DFT results

Calculations on Cu2InO4Sc (space group No. 12) with GLLB-SC (remark: doubtful) yield a hole effective mass (harmonic mean over directions) of 3.339 m_e. With PBEsol, we obtain for ordered Ge0.5Si0.5O2 (space group No. 3) (at the lattice parameters of SnSiO4) a hole effective mass (harmonic mean over directions) of 3.485 m_e. With mBJ, we obtain for Al3Ga3In2N8 (space group No. 6) ((001) in-plane biaxial strain of -3%, no out-of-plane cell relaxation) a hole effective mass (harmonic mean over directions) of 0.838 m_e. Calculations on PtS4Zr (space group No. 10) (under uniaxial strain of +3% in the [010] direction, other dimensions fixed) with PBE+D3(BJ) yield a hole effective mass (harmonic mean over directions) of 0.530 m_e, a ΔE vs. the undeformed cell of 8.289 meV/atom and a uniaxial stress (tension positive) of 4.698 GPa. Calculations on ordered Sn0.75Si0.25O2 (space group No. 65) (at p = 20 GPa) with LDA yield a hole effective mass (harmonic mean over directions) of 1.440 m_e. With PBE, we obtain for O2Sn (space group No. 152) (remark: doubtful) a hole effective mass (harmonic mean over directions) of 7.491 m_e. Calculations on Ga2InO6Sc (space group No. 146) ((0001) in-plane biaxial strain of +1.5%, no out-of-plane cell relaxation) with PBE yield a hole effective mass (harmonic mean over directions) of 2.071 m_e. With r2SCAN, we obtain for ordered Hg0.5Zn0.5S (space group No. 156) (at p = 1 GPa) a hole effective mass (harmonic mean over directions) of 0.311 m_e.